- wurtzite GaN in P63mc, vacancy of Ga next to interstitial H, charge 0, spin 1, about Cs symmetry, nucleus: N with 3 Ga at 1.93 to 1.94 Å, with the most spin, mean of 2 alike: HSE06 isotropic part of the nitrogen-14 hyperfine tensor 17.4 MHz, dipolar hyperfine coupling T of ¹⁴N (A∥ = A_iso + 2T) 18.8 MHz, ¹⁴N nuclear quadrupole coupling constant 4.21 MHz, η_EFG 0.04, Voronoi atomic spin population ρ 0.827 electrons, net s-electron spin within the atom's projector augmented-wave sphere 0.023 electrons
- beta-silicon nitride in P6₃/m, #176, Si-site Zr (Zr_{Si}), charge -1, spin 1/2, about Cs symmetry, nucleus: N with 3 Si at 1.73 to 1.76 Å, 3.16 Å from the atom with the most spin: PBEsol on HSE06 geometries isotropic part of the nitrogen-14 hyperfine tensor 23.6 MHz, dipolar hyperfine coupling T of ¹⁴N (A∥ = A_iso + 2T) 1.25 MHz, ¹⁴N nuclear quadrupole coupling constant -2.00 MHz, Voronoi atomic spin population ρ 0.049 electrons
- sinoite (disilicon dinitride oxide), vacancy–H defect pair (V_{N}–Hᵢ), charge +1, spin 1/2, about C1 symmetry, nucleus: N with 3 Si at 1.70 to 1.73 Å, 3.17 Å from the atom with the most spin: r2SCAN on HSE06 geometries (remark: this charge is never the stable one; in a test radical the isotropic part was over 25% off the all-electron value) isotropic part of the nitrogen-14 hyperfine tensor 18.6 MHz, dipolar hyperfine coupling T of ¹⁴N (A∥ = A_iso + 2T) 2.84 MHz
- alpha-quartz silicon dioxide, N–Cu defect pair (N_{O}–Cuᵢ), charge +2, spin 1, about C1 symmetry, nucleus: N with 2 Si at 1.76 to 1.77 Å and 1 Cu at 1.85 Å, part of the defect and with the most spin: PBEsol on HSE06 geometries isotropic part of the nitrogen-14 hyperfine tensor 14.0 MHz, dipolar hyperfine coupling T of ¹⁴N (A∥ = A_iso + 2T) 13.4 MHz, ¹⁴N nuclear quadrupole coupling constant 2.70 MHz, Voronoi atomic spin population ρ 0.823 electrons
- wurtzite aluminum nitride, Al-site B (B_{Al}), charge +1, spin 1/2, about Cs symmetry, nucleus: N with 1 B at 1.53 Å and 3 Al at 1.95 to 1.99 Å, 3.18 Å from the atom with the most spin: PBEsol on HSE06 geometries isotropic part of the nitrogen-14 hyperfine tensor 1.18 MHz, dipolar hyperfine coupling T of ¹⁴N (A∥ = A_iso + 2T) 1.29 MHz, ¹⁴N nuclear quadrupole coupling constant -1.20 MHz, Voronoi atomic spin population ρ 0.023 electrons
- HfSiO4 in I41/amd, N on O's site, charge 0, spin 1/2, about Cs symmetry, nucleus: N with 1 Si at 1.71 Å and 2 Hf at 2.16 to 2.27 Å, part of the defect and with the most spin: HSE06 isotropic part of the nitrogen-14 hyperfine tensor 21.5 MHz, dipolar hyperfine coupling T of ¹⁴N (A∥ = A_iso + 2T) 38.5 MHz, ¹⁴N nuclear quadrupole coupling constant 6.05 MHz, η_EFG 0.24, Voronoi atomic spin population ρ 0.865 electrons, net s-electron spin within the atom's projector augmented-wave sphere 0.018 electrons
- cubic gallium(III) arsenide, N–vacancy defect pair (N_{As}–V_{Ga}), charge -2, spin 1/2, about C1 symmetry, nucleus: N with 3 Ga at 1.92 Å, part of the defect, 4.27 Å from the atom with the most spin: PBEsol on HSE06 geometries isotropic part of the nitrogen-14 hyperfine tensor 0.04 MHz, dipolar hyperfine coupling T of ¹⁴N (A∥ = A_iso + 2T) 0.20 MHz, ¹⁴N nuclear quadrupole coupling constant -3.31 MHz, Voronoi atomic spin population ρ 0.004 electrons
- boron nitride (BN) in F4̄3m, #216, B vacancy (V_{B}), charge -1, spin 1, about Cs symmetry, nucleus: N with 3 B at 1.51 to 1.52 Å, with the most spin, mean of 2 alike: r2SCAN on HSE06 geometries (remark: in a test radical the isotropic part was over 25% off the all-electron value) isotropic part of the nitrogen-14 hyperfine tensor 33.8 MHz, dipolar hyperfine coupling T of ¹⁴N (A∥ = A_iso + 2T) 16.1 MHz
- HZO (HfZrO₄) in Pc, #7, N interstitial defect (Nᵢ), polar orthorhombic phase, Hf and Zr in alternate (001) planes, charge -2, spin 1/2, about C1 symmetry, nucleus: N with 1 O at 2.05 Å, 2 Zr at 2.11 to 2.27 Å and 2 Hf at 2.11 to 2.46 Å, part of the defect and with the most spin: DD-PBE0 on HSE06 geometries (remark: this charge is never the stable one) isotropic part of the nitrogen-14 hyperfine tensor 18.2 MHz, dipolar hyperfine coupling T of ¹⁴N (A∥ = A_iso + 2T) 31.1 MHz, ¹⁴N nuclear quadrupole coupling constant 4.65 MHz, Voronoi atomic spin population ρ 0.635 electrons